Simulation summary

pristine (100) surface of TiN, MoF6 adsorbed on a full inhibitor layer of butanal (bound by butanal → C4H7O* + ½ H2; 5.6 per nm²), less one molecule per cell,, 1.78 nm² periodic slab model by r2SCAN+rVV10 => nearest-neighbor distance from the molecule's F to surface Ti 1.93 Å, elevation of the precursor's Mo above the highest non-hydrogen atom of the undisturbed layer -3.5 Å, net Bader charge of the adsorbed molecule -1.62 e